DFT results

Formula & Case & Theory & Remark & Reaction energy (from the separated reactants to the adsorbed products) [eV] \\
\hline
bare (111) face of copper & reaction RuO4 → RuO3* + O* at a full inhibitor layer of ethanol (bound by EtOH → C2H5O* + ½ H2; 4.7 per nm²), 1.48 nm² surface unit cell & optB88-vdW//r²SCAN+rVV10 & not checked against measurements; the inhibitors move aside, over an unknown barrier & -2.26 \\